{"formula": "Bi1 Br6 Cs2 Cu1", "sg": "#123", "xc": "LDA", "remark": "doubtful", "density of states within about 0.2 eV of the Fermi level [states/eV per atom]": 0.172}
{"formula": "HfZrCN", "sg": "P3m1", "xc": "WC", "density of states within about 0.2 eV of the Fermi level [states/eV per atom]": 0.322, "mean Fermi velocity [10⁵ m/s]": 5.035}
{"formula": "InB2P3", "sg": "P3m1", "case": "at 8 GPa", "xc": "PBE", "density of states within about 0.2 eV of the Fermi level [states/eV per atom]": 0.192}
{"formula": "Co1 Cu3", "sg": "#166", "xc": "PBE", "density of states within about 0.2 eV of the Fermi level [states/eV per atom]": 0.666, "mean Fermi velocity [10⁵ m/s]": 4.344, "spin polarisation near the Fermi level [%]": -52.82, "largest spin moment on one atom [μB]": 1.683}
{"formula": "Cu6 Si1 Sn1", "sg": "#25", "case": "under uniaxial strain of +2.4% in the [010] direction, other dimensions fixed", "xc": "AM05", "density of states within about 0.2 eV of the Fermi level [states/eV per atom]": 0.240, "energy relative to the unstrained cell [meV/atom]": 3.944, "uniaxial stress, positive in tension [GPa]": 3.963}
{"formula": "Fe1 H1 S2", "sg": "#63", "case": "under an applied pressure of 3 GPa", "xc": "PBEsol", "remark": "doubtful", "density of states within about 0.2 eV of the Fermi level [states/eV per atom]": 0.723}
{"formula": "Co1 Fe1 Mn1 Ni1", "sg": "#47", "case": "lattice parameters set to FeCoPtNi values", "xc": "RPBE", "density of states within about 0.2 eV of the Fermi level [states/eV per atom]": 1.166, "spin polarisation near the Fermi level [%]": -62.66, "largest spin moment on one atom [μB]": 3.462}
{"formula": "hexagonal MoP", "case": "under an applied pressure of 2.5 GPa", "xc": "WC", "density of states within about 0.2 eV of the Fermi level [states/eV per atom]": 0.397, "mean Fermi velocity [10⁵ m/s]": 6.129}
{"formula": "Ru2Co4NiPt", "sg": "P2/m", "case": "+3% biaxial strain in the (010) plane", "xc": "LDA", "density of states within about 0.2 eV of the Fermi level [states/eV per atom]": 1.594, "spin polarisation near the Fermi level [%]": -23.70, "largest spin moment on one atom [μB]": 1.689}
{"formula": "Li4CaMgSi2", "sg": "R3m", "case": "+2% biaxial strain in the (0001) plane, other dimensions held", "xc": "PBEsol", "density of states within about 0.2 eV of the Fermi level [states/eV per atom]": 0.141, "energy relative to the unstrained cell [meV/atom]": 3.878, "mean in-plane stress, positive in tension [GPa]": 1.843}
{"formula": "C2 Nb1 Ta1", "sg": "#166", "xc": "PBE", "density of states within about 0.2 eV of the Fermi level [states/eV per atom]": 0.342, "mean Fermi velocity [10⁵ m/s]": 7.385}
{"formula": "Rh1 Ru3", "sg": "#166", "xc": "BLYP", "density of states within about 0.2 eV of the Fermi level [states/eV per atom]": 1.046, "mean Fermi velocity [10⁵ m/s]": 5.779}
{"formula": "Ga1 Sb1", "sg": "#119", "xc": "LDA", "density of states within about 0.2 eV of the Fermi level [states/eV per atom]": 0.378, "mean Fermi velocity [10⁵ m/s]": 12.29}
{"formula": "Hf3 N4 Ti1", "sg": "#221", "xc": "TPSS", "density of states within about 0.2 eV of the Fermi level [states/eV per atom]": 0.371}
{"formula": "Fe1 Pt1", "sg": "#221", "case": "under an applied pressure of 7.5 GPa", "xc": "LDA", "density of states within about 0.2 eV of the Fermi level [states/eV per atom]": 1.494, "spin polarisation near the Fermi level [%]": -83.39, "largest spin moment on one atom [μB]": 2.907, "measured": "Fe1 Pt1 (CuAuI type, P4/mmm) at ambient pressure: ordered moment 2.8 μB (for Fe, 300 K, ordered, moment parallel to c, neutron diffraction)"}
{"formula": "Si5 Ta3", "sg": "#123", "xc": "PBEsol", "density of states within about 0.2 eV of the Fermi level [states/eV per atom]": 0.769}